Computed values

PBEsol gives orthorhombic CuTlSSe (space group Pmm2, #25) a modulus of rigidity (Hill average) of 19.67 GPa, an aggregate Young's modulus Y (VRH) of 53.34 GPa, a ν (Hill average) of 0.356, an aggregate compressional wave velocity VP of 3.619 km s⁻¹, a transverse wave speed cT in a polycrystalline solid of 1.713 km s⁻¹ and a Debye temperature ΘD from the average sound velocity of 200.4 K. SevenNet-0 (machine-learned potential) gives tetragonal BaMnIrAs₂ (space group I4̄m2, #119) a modulus of rigidity (Hill average) of 20.92 GPa, an aggregate Young's modulus Y (VRH) of 55.68 GPa, a C11 of 100.1 GPa, a C12 of 43.24 GPa, a C13 of 38.20 GPa and a C33 of 65.74 GPa.